VW<sub>4</sub>Si<sub>3</sub> (vanadium tungsten silicide) in I4/mcm by r2SCAN+SOC → average DOS within approximately ±0.4 eV of the Fermi level 0.508 states/eV per atom
Au<sub>5</sub>Ag<sub>2</sub>In<sub>6</sub>Sb<sub>2</sub> (gold silver indium antimonide) in P1, substitutional Sn on the In site (site 4 of 6), 1 out of 12 by HSE → average DOS within approximately ±0.4 eV of the Fermi level 0.279 states/eV per atom
cubic Nb<sub>3</sub>Sn, substitutional Ni on the Sn site, 1 out of 8 by GGA-PBEsol → average DOS within approximately ±0.4 eV of the Fermi level 1.160 states/eV per atom
L12 AuCu3 in Pm-3m, Pb substituting for Au, 1 in 8 by r²SCAN → average DOS within approximately ±0.4 eV of the Fermi level 0.278 states/eV per atom
Zr3Co2Ga4 in P-6 by HSE → average DOS within approximately ±0.4 eV of the Fermi level 0.360 states/eV per atom
Ba<sub>3</sub>Hf<sub>2</sub>MoO<sub>9</sub> (barium hafnium molybdenum oxide) in P-3m1 by LDA → average DOS within approximately ±0.4 eV of the Fermi level 0.310 states/eV per atom, degree of spin polarisation around E<sub>F</sub> 20.92 %, largest on-site spin moment 0.910 Bohr magnetons
intermetallic InAl<sub>5</sub> in P4/mmm, substitutional Ge on the Al site (site 1 of 3), 1 out of 20 by MS-PBEl → average DOS within approximately ±0.4 eV of the Fermi level 0.416 states/eV per atom
intermetallic SrMgAlSn<sub>2</sub> in I-4m2 by r²SCAN → average DOS within approximately ±0.4 eV of the Fermi level 0.321 states/eV per atom
SrAgZnSi2 in I-4m2 by GGA-PBEsol → average DOS within approximately ±0.4 eV of the Fermi level 0.228 states/eV per atom
intermetallic Nb<sub>2</sub>Ni<sub>7</sub> in C2/m, substitutional vanadium on the Nb site, with 12.5% vanadium by HSE (remark: doubtful: the cells may differ in a second way, such as a distortion that only some of them made, so their differences needn't come from the stated change) → average DOS within approximately ±0.4 eV of the Fermi level 0.491 states/eV per atom
intermetallic Y<sub>2</sub>Ga<sub>3</sub>Al<sub>3</sub> in Pmmm, neutral vacancy on the Y sublattice, simulation box of 32 atoms by WC → average DOS within approximately ±0.4 eV of the Fermi level 0.375 states/eV per atom
intermetallic FeIr<sub>7</sub> in I4/mmm by r²SCAN → average DOS within approximately ±0.4 eV of the Fermi level 0.816 states/eV per atom, largest on-site spin moment 3.322 Bohr magnetons
W<sub>4</sub>MoSi<sub>10</sub> (tungsten molybdenum silicide) in Immm by GGA-PBEsol → average DOS within approximately ±0.4 eV of the Fermi level 0.124 states/eV per atom
Zr<sub>5</sub>TaSi<sub>4</sub> (zirconium tantalum silicide) in P4/m, neutral native Si interstitial, simulation box of 30 atoms by r2SCAN+SOC → average DOS within approximately ±0.4 eV of the Fermi level 0.476 states/eV per atom
SrCu<sub>4</sub>As<sub>2</sub> (strontium copper arsenide) in P4<sub>2</sub>/mnm, neutral vacancy on the Sr sublattice, simulation box of 28 atoms by r2SCAN+SOC → average DOS within approximately ±0.4 eV of the Fermi level 0.291 states/eV per atom
CaYPd<sub>5</sub>Ge<sub>2</sub> (calcium yttrium palladium germanide) in P4/mmm by GGA-PBEsol → average DOS within approximately ±0.4 eV of the Fermi level 0.479 states/eV per atom